DFT results

At the an optimally tuned hybrid (PBE-based) level, LiBr (F-43m) shows a tuned share of exact exchange at short range of 53.0 % and a spread of the Wannier function that it's tuned on of 1.67 Å². At the an optimally tuned hybrid (PBE-based) level, scheelite-type lead(II) tungstate (#88) shows a tuned share of exact exchange at short range of 22.7 % and a spread of the Wannier function that it's tuned on of 1.14 Å². At the an optimally tuned hybrid (PBE-based) level, InBi₂Te₃Cl₃ (#148) shows a tuned share of exact exchange at short range of 27.1 % and a spread of the Wannier function that it's tuned on of 5.28 Å². According to an optimally tuned hybrid (PBE-based), YRb₃Br₆ (#146) has a tuned share of exact exchange at short range of 51.5 % and a spread of the Wannier function that it's tuned on of 1.78 Å². According to an optimally tuned hybrid (PBE-based), aurous cyanide (#183) has a tuned share of exact exchange at short range of 30.3 % and a spread of the Wannier function that it's tuned on of 2.33 Å². At the an optimally tuned hybrid (PBE-based) level, TiBaN₂ (#122) shows a tuned share of exact exchange at short range of 12.7 % and a spread of the Wannier function that it's tuned on of 2.25 Å². At the an optimally tuned hybrid (PBE-based) level, AlAuTe₂ (#72) shows a tuned share of exact exchange at short range of 32.2 % and a spread of the Wannier function that it's tuned on of 3.45 Å². At the an optimally tuned hybrid (PBE-based) level, lithium orthogermanate (#63) shows a tuned share of exact exchange at short range of 32.7 % and a spread of the Wannier function that it's tuned on of 0.90 Å². At the an optimally tuned hybrid (PBE-based) level, otavite (CdCO3) (R-3c) shows a tuned share of exact exchange at short range of 31.6 % and a spread of the Wannier function that it's tuned on of 2.25 Å². At the an optimally tuned hybrid (PBE-based) level, ThAgKS₃ (#63) shows a tuned share of exact exchange at short range of 31.6 % and a spread of the Wannier function that it's tuned on of 2.38 Å². At the an optimally tuned hybrid (PBE-based) level, AlSrSiN₃ (#4) shows a tuned share of exact exchange at short range of 24.9 % and a spread of the Wannier function that it's tuned on of 1.71 Å². At the an optimally tuned hybrid (PBE-based) level, cubic Sn₂K₂O₃ shows a tuned share of exact exchange at short range of 44.3 % and a spread of the Wannier function that it's tuned on of 1.87 Å². At the an optimally tuned hybrid (PBE-based) level, CsLuS2 (R-3m) shows a tuned share of exact exchange at short range of 31.1 % and a spread of the Wannier function that it's tuned on of 2.45 Å².